{"formula": "PtSe2 monolayer on a polar single-layer CuGaP2Se6 substrate", "case": "polar layer strained into a √3×√3 on 1×1 coincidence cell at 30° rotation, its side without copper facing PtSe2 and its dipole pointing the opposite way", "xc": "r²SCAN+rVV10", "remark": "not checked against measurements", "VB offset (positive when the PtSe2 edge lies above the polar layer's) [eV]": 0.241, "top of the PtSe2 valence band referred to the vacuum level under the polar layer [eV]": -5.430, "conduction-band offset (CBO) of PtSe2 with respect to the polar layer [eV]": 0.627, "E_CBM(PtSe2) − E_vac(below the polar layer) [eV]": -3.851}